Computed values

[HSEsol] KNaAl2S4 (space group I422): theoretical band gap = 4.36 eV
[r2SCAN+rVV10] Sc2Sn3I8Br4 (space group C2/m): volume = 37.4 Å³ per atom
[r2SCAN+D3] rhombohedral P5Br3O9 (space group R3m): density = 2.67 g/cm³
[DFT-r2SCAN] tetragonal AgPdScSi2 (space group I-4m2), spin polarization neglected: volume = 16.6 Å³ per atom